First-principles data

Sb2S2Te, 2D slab, two monolayers in the same orientation, sulfur above sulfur by r2SCAN+rVV10 => VBM depth below vacuum 6.0 eV